{"compound": "gas-phase abstraction Pt(CH3)2(cod) + CH3 → Pt(cyclo[CH2CH2CHCHCH2CHCHCH])(CH3)2 + CH4", "system": "cod: 1,5-cyclooctadiene", "method": "ωB97X-D3(BJ)", "Hirshfeld stockholder charge on the first product's platinum atom [e]": 0.35, "length of the newly formed C–H bond in the second product [angstrom]": 1.10, "Mayer bond order of the new C-H bond in the second product": 1.00, "q_Hirshfeld(C) in product 2 [e]": -0.17}
{"compound": "the gas-phase abstraction Pt(CH3)2(cod) + Cl → Pt(cyclo[CH2CH2CHCHCH2CHCHCH])(CH3)2 + HCl", "system": "cod: 1,5-cyclooctadiene", "method": "ωB97X-D3(BJ)", "Hirshfeld stockholder charge on the first product's platinum atom [e]": 0.35, "length of the newly formed Cl–H bond in the second product [angstrom]": 1.28, "Mayer bond order of the new Cl-H bond in the second product": 0.99, "q_Hirshfeld(Cl) in product 2 [e]": -0.13}